{"formula": "ZrNbSi", "sg": "P4/nmm", "xc": "DFT (r2SCAN)", "compression modulus [GPa]": 158}